DFT results

At the DFT-r2SCAN level, the BaCaAs2 (11-20) surface (P-6m2, hexagonal) (11.8 Å film) shows a surface formation energy of 0.8 J m-2.

According to DFT-PBEsol, the FeB (001) surface (Pnma, orthorhombic) (5.9 Å film) has a surface formation energy of 3.3 J m-2.

At the MS-PBEl level, the NiO2F (110) surface (C2221, orthorhombic) (11.9 Å film) (remark: doubtful: it includes the strain energy of another functional's geometry) shows a surface formation energy of -0.3 J m-2.

At the DFT-HSE06 level, the Ba2TaO4 (001) surface (I4/mmm, tetragonal) (6.6 Å film) (remark: doubtful: it includes the strain energy of another functional's geometry) shows a surface formation energy of 0.3 J m-2.

At the DFT-PBEsol level, the Rh8Ni (110) surface (I4/mmm, tetragonal) (5.6 Å film) shows a surface formation energy of 2.7 J m-2.

At the EAM (force field) level, the cubic ZrAl3 (111) surface (9.4 Å film) shows a surface formation energy of 0.9 J m-2.

According to DFT-PBEsol, the IrCo4Pt (10-10) surface (P-3m1, trigonal) (6.8 Å film) has a surface formation energy of 2.6 J m-2.

At the MACE-MPA-0+D3(BJ) (machine-learned potential) level, the (11-20) surface of CrN2 (P-6m2) (5.4 Å film) shows a surface formation energy of 2.7 J m-2.

According to DFT-r2SCAN, the Al3B2As5 (100) surface (I-4m2, tetragonal) (7.4 Å film) has a surface formation energy of 0.8 J m-2.

According to DFT-PBEsol, the (100) surface of In2BPAs2 (Imm2) (7.6 Å film) has a surface formation energy of 0.4 J m-2.

At the r²SCAN+SOC level, the Ta5Mo2 (0001) surface (R-3m, rhombohedral) (19.5 Å film) shows a surface formation energy of 3.5 J m-2.

At the r²SCAN+rVV10 level, the RbNbCl6 (11-20) surface (R-3m, rhombohedral) (19.2 Å film) shows a surface formation energy of 0.1 J m-2.